DFT results

formula & case & method & remark & nuclear quadrupole coupling constant C_Q of ⁷¹Ga [MHz] \\
\hline
amorphous InGaZnO4 of low density (5.24 g/cm³) & Ga atom (bonded to 4 O; 2.34 Å from the defect) at interstitial H (charge +1; as a hydroxyl; nearest metals Ga at 2.3 Å, Zn at 2.5 Å, In at 2.6 Å, Ga at 2.8 Å and Zn at 3.4 Å) & LAK on r²SCAN geometries & such values missed their lab check; a learned potential made the glass; includes a lasting rearrangement of the glass & -12.1 \\